Computed values

With HSE, we obtain for germanium at the aluminum position (Ge_Al) in ordered Ga0.125Al0.875N (Cm) (ordered alloy, Wyckoff position 4b, coordinated by 4 N at an average distance of 1.89 Å) (remark: this charge state isn't settled) a d_min(Ge–N), q = +1 of 1.86 Å, a Ge dopant offset from the lattice site at q = +1 of 0.01 Å, a d_min(Ge–N), q = -1 of 1.99 Å and a Ge dopant offset from the lattice site at q = -1 of 0.04 Å.